GGA-PBEsol run on NbNiSi3Zr (Amm2) (remark: without LO-TO splitting) finished: top optical phonon = 386 cm-1
LDA run on Ag3Zn (Pm-3m) (remark: without LO-TO splitting) finished: top optical phonon = 189 cm-1
HSE06 run on CuGeSr (P6_3/mmc), (11-20) in-plane biaxial strain of +1.6% (remark: without LO-TO splitting) finished: top optical phonon = 216 cm-1
GGA-PBEsol run on As2Au2Ba (P2_1/m) (remark: without LO-TO splitting) finished: top optical phonon = 185 cm-1